First-principles data

added argon atom in amorphous Ti35Si22N43, in one cell, at the most stable site, with nearby atoms N 2.68, N 2.69, Ti 2.69, N 2.74, Ti 2.97, N 3.01, Ti 3.01, Ti 3.03, N 3.04, N 3.05, Ti 3.05, Ti 3.44 Å away, without zero-point energy by PBEsol on rescaled r²SCAN geometries (remark: not checked against measurements; a most stable site has a host atom moved to another place, and a lower one may have been missed; a learned potential made the glass) -> solution energy at the most stable site (per atom, from Ar gas) 2.07 eV
aluminum nitride (AlN), Cr_Al center, charge +2, spin 1/2, about Cs symmetry, nucleus: Al with 4 N at 1.86 to 1.99 Å, 3.11 Å from the atom with the most spin, mean of 4 alike by DD-PBE0 on HSE06 geometries (remark: the isotropic part lacks core polarization) -> isotropic ²⁷Al hyperfine coupling a 13.0 MHz, axial ²⁷Al hyperfine coupling b (A∥ = a + 2b) 1.41 MHz